Simulation summary

## L12 NbRu3, substitutional Ni on the Ru site, 1 in 24
r2SCAN meta-GGA results
electronic density of states near the Fermi level (within about 0.4 eV): 1.018 states/eV per atom

## Mg2NiSi(11-20) surface [P63/mmc, No. 194], 6.1 Å film
r2SCAN meta-GGA results
remark: doubtful
electronic density of states near the Fermi level (within about 0.2 eV): 0.394 states/eV per atom

## Zr2ZnSi [Amm2]
N12 results
electronic density of states near the Fermi level (within about 0.4 eV): 0.667 states/eV per atom

## geikielite (magnesium titanate), substitutional Be on the Mg site, 1 in 8
DFT (PBEsol) results
calculated largest energy gap near the Fermi level: 3.433 eV
calculated highest occupied to lowest unoccupied eigenvalue gap: 3.433 eV
experiment: undoped MgTiO3 (geikielite, R-3): band gap = 3.7 eV

## IrLaO4(001) surface [P21/c, No. 14], 11.1 Å film
BLYP results
WF: 3.8 eV

## stannite copper zinc germanium sulfide [I-42m, No. 121], substitutional Ru on the Cu site, 1 in 8
r2SCAN meta-GGA results
substitutional energy: 2.1 eV

## C2NbTa2W [P3m1, No. 156]
HSE06 hybrid DFT results
calculated band gap Eg: 0.0 eV

## Ag4Au5In3 [Cm, No. 8], neutral In vacancy defect (next to 3 Ag, 5 Au and 4 In), 36-atom cell
r²SCAN+SOC results
electronic density of states near the Fermi level (within about 0.4 eV): 0.273 states/eV per atom

## zinc blende mercury telluride, substitutional Sc on the Hg site, 1 in 16
r2SCAN meta-GGA results
a: 6.591 Å
average nearest-neighbor distance at the 4-coordinate dopant site: 2.819 Å
ΔV/V (per-atom volumes): 0.720 %

## Nb2S8TaW [R3m, No. 160], substitutional Cl on the S site (site 5 of 8), 1 in 24
rVV10 results
electronic density of states near the Fermi level (within about 0.4 eV): 0.520 states/eV per atom

## Al2Ba3GeSi(100) surface [Imm2, No. 44], 10.7 Å film
DFT-LDA results
remark: doubtful: it includes the strain energy of another functional's geometry
surface energy σ: 1.0 J/m²

## KZnP [P63/mmc], As substituting for P, 1 in 8
r2SCAN meta-GGA results
substitutional energy: 0.0 eV

## antimony trioxide (Sb2O3) [Pccn, No. 56], (001)-oriented surface, 10.8 Å film
r²SCAN+D3(BJ) results
E_vac − E_CBM: 3.3 eV

## BrCaSTl [R3m, No. 160]
r²SCAN+rVV10 results
calculated band gap Eg: 2.7 eV

## Sc3Sb2S [P-3m1], (11-20) surface, 5.9 Å film
DFT (PBEsol) results
calculated band gap Eg: 0.0 eV

## La5RuTe4(001) surface [I4/m, No. 87], 9.6 Å film
r2SCAN meta-GGA results
average nearest-neighbour interatomic distance: 2.967 Å
film thickness t from the outermost nuclear positions: 6.691 Å
smallest interatomic separation: 2.627 Å

## InNi2Np2(100) surface [P4/mbm, No. 127], 7.0 Å film
HSEsol results
remark: not the ground state
WF: 3.2 eV

## Au6Mg2Pd(010) surface [C2/m, No. 12], 3.9 Å film
vdW-DF3-opt1 results
electronic density of states near the Fermi level (within about 0.2 eV): 0.390 states/eV per atom

## HfAgZn [P-6m2], (11-20) surface, 9.0 Å film
DFT (PBEsol) results
average nearest-neighbour interatomic distance: 2.709 Å
film thickness t from the outermost nuclear positions: 7.020 Å
smallest interatomic separation: 2.544 Å

## Ga4Mg2Zn3(110) surface [Fmmm, No. 69], 8.8 Å film
DFT (PBEsol) results
remark: doubtful: the cells may differ in a second way, such as a distortion that only some of them made, so their differences needn't come from the stated change
surface energy σ: 0.8 J/m²

## nickel oxide (NiO) [R-3m, No. 166], substitutional Mn on the Ni site, 1 in 14
DFT (PBEsol) results
net spin magnetisation per cell: 3 μB
maximum local spin moment: 3.842 μB

## MgBi2 [C2/m], (001) surface, 8.6 Å film
HSE06 hybrid DFT results
remark: doubtful: it includes the strain energy of another functional's geometry
surface energy σ: 0.2 J/m²

## RhIn2 [Fm-3m], (111) surface, 10.9 Å film
HSE06 hybrid DFT results
electronic density of states near the Fermi level (within about 0.2 eV): 0.491 states/eV per atom

## HgO [P3221], Mn substituting for Hg, 1 in 12
r²SCAN+rVV10 results
remark: doubtful: the moment doesn't fit the electron count, so bands are partly filled on this k-mesh
net spin magnetisation per cell: 4.654 μB
maximum local spin moment: 3.841 μB

## copper germanium telluride (Cu2GeTe3) [Cm, No. 8]
PBEsol+D3(BJ) results
electronic density of states near the Fermi level (within about 0.4 eV): 0.240 states/eV per atom

## AlAs4In5P2 [P3m1, No. 156], substitutional Te on the P site (next to 3 Al and 1 In), 1 in 8
PET-OMAD-S (machine-learned potential) results
substitutional energy: -0.1 eV

## OSn2Ti6(111) surface [Fm-3m, No. 225], 19.1 Å film
HSE06 hybrid DFT results
calculated band gap Eg: 0.0 eV

## O6RaSb2 [P-31m, No. 162]
HSE06 hybrid DFT results
a: 5.328 Å
cell parameter along the c axis: 5.983 Å
D_calc: 6.385 g/cm^3
average nearest-neighbour interatomic distance: 2.080 Å
smallest interatomic separation: 1.991 Å

## RhPt8Al2 [C2/m], (001) surface, 11.8 Å film
HSE06 hybrid DFT results
remark: doubtful: it includes the strain energy of another functional's geometry
surface energy σ: 1.9 J/m²

## BiSb3Te6, (010) slab, about 8 Å thick (on the ordered crystal's own axes)
HISS results
ionization energy: 5.3 eV

## Al3As2Ga3NP3 [Pm, No. 6]
WC results
remark: doubtful: it includes the strain energy of another functional's geometry
formation energy referenced to the Pm phases of Ga6NP3As2 and Al6NP3As2: 12.50 meV per atom

## Mg3AuAg2 [P-3m1]
r2SCAN meta-GGA results
a: 4.646 Å
cell parameter along the c axis: 11.41 Å